Ru2Al3 intermetallic in I4/mmm, vacancy-mediated magnesium diffusion, substituting for Al, as a complex with a vacant Al site | RPBE on r²SCAN geometries (remark: not checked against measurements) | vacancy–solute binding energy, positive for attraction: 0.14 eV
RuAl (ruthenium aluminide) in Pm-3m, vacancy-mediated zirconium diffusion, starting from Zr_Ru + V_Ru, lowest-energy pair with Zr moved to the Al site | r²SCAN (remark: not checked against measurements; the host rearranges differently round the pair and the lone vacancy) | vacancy–solute binding energy, positive for attraction: 0.42 eV
Mo3Si (trimolybdenum silicide) in Pm-3n, vacancy-mediated indium diffusion, substituting for Mo, as a complex with a vacant Mo site | PBEsol on r²SCAN geometries (remark: not checked against measurements) | vacancy–solute binding energy, positive for attraction: 1.68 eV
TiC in Fm-3m, In migration by the vacancy mechanism, on C's site, paired with a vacancy of C | r²SCAN (remark: not checked against measurements) | vacancy–solute binding energy, positive for attraction: 0.11 eV
NbSi2 in P6222, Mo migration by the vacancy mechanism, on Nb's site, paired with a vacancy of Nb | PBEsol on r²SCAN geometries (remark: not checked against measurements) | vacancy–solute binding energy, positive for attraction: 0.19 eV
TiB2 (titanium diboride) in P6/mmm, vacancy-mediated cadmium diffusion, substituting for Ti, as a complex with a vacant Ti site | optB86b-vdW on r²SCAN geometries (remark: not checked against measurements; may not be converged with the cell's size) | vacancy–solute binding energy, positive for attraction: 0.09 eV
MoSi2 (molybdenum disilicide) in I4/mmm, vacancy-mediated yttrium diffusion, substituting for Mo, as a complex with a vacant Mo site | PBEsol on r²SCAN geometries (remark: not checked against measurements; may not be converged with the cell's size) | vacancy–solute binding energy, positive for attraction: 0.32 eV
WC (tungsten carbide) in P-6m2, vacancy-mediated antimony diffusion, substituting for C, as a complex with a vacant C site | PBEsol on r²SCAN geometries (remark: not checked against measurements) | vacancy–solute binding energy, positive for attraction: 0.22 eV
NbC (niobium monocarbide) in Fm-3m, vacancy-mediated palladium diffusion, substituting for Nb, as a complex with a vacant Nb site | PBEsol on r²SCAN geometries (remark: not checked against measurements; the ideal crystal is unstable in this method) | vacancy–solute binding energy, positive for attraction: 0.10 eV
HfC (hafnium monocarbide) in Fm-3m, vacancy-mediated cobalt diffusion, substituting for C, as a complex with a vacant C site | RPBE on r²SCAN geometries (remark: not checked against measurements) | vacancy–solute binding energy, positive for attraction: 0.11 eV
VN (vanadium mononitride) in P-6m2, vacancy-mediated scandium diffusion, substituting for V, as a complex with a vacant V site | PBEsol on r²SCAN geometries (remark: not checked against measurements; a structure wasn't relaxed in its final electronic state) | vacancy–solute binding energy, positive for attraction: 0.67 eV
HfN (hafnium mononitride) in Fm-3m, vacancy-mediated osmium diffusion, substituting for N, as a complex with a vacant N site | RPBE on r²SCAN geometries (remark: not checked against measurements) | vacancy–solute binding energy, positive for attraction: 0.07 eV
MoP (molybdenum phosphide) in P-6m2, vacancy-mediated osmium diffusion, substituting for P, as a complex with a vacant P site | r²SCAN (remark: not checked against measurements; the host rearranges differently round the pair and the lone vacancy) | vacancy–solute binding energy, positive for attraction: 0.93 eV
ZrSi2 (zirconium disilicide) in Cmcm, vacancy-mediated aluminum diffusion, substitutional on the Si site, bound to V_Si, lattice parameters c < a < b | optB86b-vdW on r²SCAN geometries (remark: not checked against measurements) | vacancy–solute binding energy, positive for attraction: -0.08 eV
titanium aluminum carbide Ti2AlC in P63/mmc, vacancy-mediated gold diffusion, substituting for Al, as a complex with a vacant Al site | r²SCAN (remark: not checked against measurements) | vacancy–solute binding energy, positive for attraction: 0.23 eV
Nb2N (diniobium nitride) in P-31m, vacancy-mediated iridium diffusion, substituting for Nb, as a complex with a vacant Nb site | PBEsol on r²SCAN geometries (remark: not checked against measurements) | vacancy–solute binding energy, positive for attraction: 0.58 eV